Simulation summary

EuCu2Ge2 (I4/mmm) / r²SCAN / largest phonon frequency in the Brillouin zone 236 cm⁻¹ / average phonon frequency 141 cm⁻¹ / Debye temp. (from avg. phonon frequency) 270 K / maximum phonon gap width Δω_max 14 cm⁻¹ / ZPE 26.1 meV/atom / specific heat capacity at constant volume c_V (T = 298 K) 0.281 J/(g K)
BaS2 (I4/mcm, No. 140) / r²SCAN+rVV10 / largest phonon frequency in the Brillouin zone 484 cm⁻¹ / average phonon frequency 169 cm⁻¹ / Debye temp. (from avg. phonon frequency) 324 K / maximum phonon gap width Δω_max 249 cm⁻¹ / ZPE 31.4 meV/atom / specific heat capacity at constant volume c_V (T = 298 K) 0.345 J/(g K)
IrSiSe (P21/c, No. 14) / r²SCAN / largest phonon frequency in the Brillouin zone 510 cm⁻¹ / average phonon frequency 238 cm⁻¹ / Debye temp. (from avg. phonon frequency) 457 K / maximum phonon gap width Δω_max 78 cm⁻¹ / ZPE 44.3 meV/atom / specific heat capacity at constant volume c_V (T = 298 K) 0.220 J/(g K)
MgPd5P (P4/mmm, No. 123) / r²SCAN / largest phonon frequency in the Brillouin zone 335 cm⁻¹ / average phonon frequency 175 cm⁻¹ / Debye temp. (from avg. phonon frequency) 335 K / maximum phonon gap width Δω_max 23 cm⁻¹ / ZPE 32.5 meV/atom / specific heat capacity at constant volume c_V (T = 298 K) 0.278 J/(g K)
HgZnS2 (Cm, No. 8) / r²SCAN / largest phonon frequency in the Brillouin zone 328 cm⁻¹ / frequency of the uppermost LO branch as q → 0 328 cm⁻¹ / average phonon frequency 178 cm⁻¹ / Debye temp. (from avg. phonon frequency) 341 K / maximum phonon gap width Δω_max 28 cm⁻¹ / ZPE 33.0 meV/atom
NaTlAc2Te4 (P2/m, No. 10) / r²SCAN+rVV10 / largest phonon frequency in the Brillouin zone 148 cm⁻¹ / frequency of the uppermost LO branch as q → 0 148 cm⁻¹ / average phonon frequency 80 cm⁻¹ / Debye temp. (from avg. phonon frequency) 154 K / maximum phonon gap width Δω_max 0 cm⁻¹ / ZPE 14.9 meV/atom
holmium gallium garnet (Ho3Ga5O12) / r²SCAN / largest phonon frequency in the Brillouin zone 755 cm⁻¹ / average phonon frequency 361 cm⁻¹ / Debye temp. (from avg. phonon frequency) 693 K / maximum phonon gap width Δω_max 19 cm⁻¹ / ZPE 67.2 meV/atom / specific heat capacity at constant volume c_V (T = 298 K) 0.367 J/(g K)
Mo3B2 (P4/mbm, No. 127) / r²SCAN / largest phonon frequency in the Brillouin zone 625 cm⁻¹ / average phonon frequency 330 cm⁻¹ / Debye temp. (from avg. phonon frequency) 633 K / maximum phonon gap width Δω_max 187 cm⁻¹ / ZPE 61.4 meV/atom / specific heat capacity at constant volume c_V (T = 298 K) 0.320 J/(g K)